DFT results

We ran r2SCAN on a neutral Sr vacancy in LiSrP (P63/mmc) (24-atom cell, from the pure elements) and found that its defect formation energy is 4.56 eV.

We ran r2SCAN on a neutral native Ge interstitial in La$_{5}$Ge$_{2}$Sb (#69) (32-atom supercell, elemental reference states) and found that its defect formation energy is -0.25 eV.

We ran PBEsol on a neutral Sn vacancy (next to 2 Ge and 2 Si) in Sn2Ge5Si (Pm) (32-atom cell, from the pure elements) and found that its defect formation energy is 2.80 eV.

We ran r2SCAN on neutral interstitial B in SnPt$_{5}$ (#12) (Pt-rich environment, 36 atoms per supercell) and found that its defect formation energy is -0.16 eV.

We ran PBEsol on a neutral La vacancy in LaAuAs (P3m1) (27-atom cell, from the pure elements) and found that its defect formation energy is 3.21 eV.

We ran MACE-MPA-0 (machine-learned potential) on a neutral Ba-site vacancy in TaBa$_{2}$O$_{4}$ (#139) (35-atom supercell, elemental reference states) and found that its defect formation energy is -0.11 eV.

We ran PBEsol on a neutral Cu-site vacancy (site 1 of 2) in SnCu$_{3}$ (#139) (Sn-rich environment, 32 atoms per supercell) (remark: doubtful) and found that its defect formation energy is 0.22 eV.

We ran r2SCAN on a neutral N vacancy (site 2 of 3) in ScAl5N6 (P-4m2) (48-atom cell, from the pure elements) and found that its defect formation energy is 6.11 eV.

We ran LDA on a neutral Ti-site vacancy (15-fold site) in Al$_{3}$Ti$_{4}$ (#65) (Al-rich environment, 28 atoms per supercell) (remark: doubtful: it includes the strain energy of another functional's geometry) and found that its defect formation energy is 2.92 eV.

We ran GAM on a neutral In-site vacancy in InAu$_{2}$AgSb$_{2}$ (#115) (24-atom supercell, elemental reference states) (remark: doubtful: it includes the strain energy of another functional's geometry) and found that its defect formation energy is -0.71 eV.

We ran mBEEF on a neutral As-on-Ga antisite (site 2 of 4) in Ga8AsSb7 (P2) (32-atom cell, from the pure elements) (remark: doubtful: it includes the strain energy of another functional's geometry) and found that its defect formation energy is 1.57 eV.

When a neutral Se-on-S antisite defect (site 1 of 3) in SnZrS$_{3}$Se (#8) (36-atom supercell, elemental reference states) is calculated with r²SCAN+rVV10, the defect formation energy is 0.30 eV.

We ran HSE06 on a neutral Ti-on-Mo antisite defect in AlMoTiN (#164) (32-atom supercell, elemental reference states) (remark: doubtful: it includes the strain energy of another functional's geometry) and found that its defect formation energy is -2.66 eV.

When a neutral C-site vacancy (next to 4 Nb and 2 Ta) in NbTaHfC$_{3}$ (#99) (48-atom supercell, elemental reference states) is calculated with HSE06 (remark: doubtful: it includes the strain energy of another functional's geometry), the defect formation energy is 0.23 eV.

We ran PBEsol on a neutral native Cs interstitial in Cs$_{4}$Ag$_{2}$PBi (#38) (32-atom supercell, elemental reference states) (remark: doubtful) and found that its defect formation energy is 1.66 eV.

We ran HSE06 on a neutral Rh-on-Ta antisite (next to 6 Pt, 2 Rh and 4 Ta) in Ta6RhPt5 (Immm) (36-atom cell, from the pure elements) (remark: doubtful: it includes the strain energy of another functional's geometry) and found that its defect formation energy is 0.22 eV.